Formula & System & Theory & Remark & Result \\
\hline
Al(C$_2$H$_5$)$_3$Br(ads) on Al$_3$Ti(110) with Al termination & - & rev-vdW-DF2 & this method missed its lab check & formation energy w.r.t. Al(s) + HBr(g) + CH$_4$(g) + H$_2$(g) 1.94 eV \\
O-site N dopant in amorphous InGaZnO (In/Ga/Zn = 10/1/1) & at an O site originally bonded to In at 2.08 Å, Zn at 2.09 Å, In at 2.11 Å, In at 2.52 Å, Fermi level at the conduction band minimum, against ½N2 and ½O2 & DFT (r2SCAN) & a learned potential made the glass; not checked against measurements, and a related check on crystals missed; a single hole may be bound too weakly; one site in one model; may include the glass's own relaxation & defect formation energy, q = 0 4.75 eV \\
F interstitial in amorphous In-Zn-O (In:Zn = 1:2) & fluoride site at q = -1, F–In bond lengths 2.16 and 2.23 Å, Fermi level at the CBM, referenced to ½F$_2$ & HSE06 (relaxed in HSE06) & a learned potential made the glass; not checked against measurements; one site in one model & defect formation energy, q = -1 -3.07 eV \\
CHC adsorbed on CH$_3$C-precovered Rh(111) with 4.0 CH$_3$C per nm² & lateral cell area: 1.01 nm² & rev-vdW-DF2 & this method missed its lab check on clean surfaces & formation energy referenced to gas-phase CH$_4$ and H$_2$ 2.61 eV; adsorption energy difference from the bare surface (positive if weaker) 0.17 eV \\
Ru(11$\bar{2}$1) surface vacancy (hcp phase) & bigger slab supercell, 140 atomic sites, without reconstruction & DFT (PBEsol) & not checked against measurements; this ideal face wouldn't be stable in equilibrium & formation energy E$_f$, bulk reference 0.13 eV \\
cyclo[CH(O)CHCHCHCHCH]* on Ir(111) & - & RPBE//rev-vdW-DF2 & the same calculation in rev-vdW-DF2 missed its lab check & formation energy taking H$_2$O(g), CH$_4$(g) and H$_2$(g) as reference states 7.78 eV \\
adsorbed CHCH$_2$OH on Co(0001) & - & RPBE//rev-vdW-DF2 & the same calculation in rev-vdW-DF2 missed its lab check & formation energy taking CH$_4$(g), H$_2$O(g) and H$_2$(g) as reference states 3.30 eV \\
CH3N(CH2)CH2C(CH3)(O)O adsorbed on Cu(111) & - & r2SCAN+rVV10//rev-vdW-DF2 & the same calculation in rev-vdW-DF2 missed its lab check & E$_{form}$ using CH$_4$, NH$_3$, H$_2$O and H$_2$ gases as references 5.86 eV \\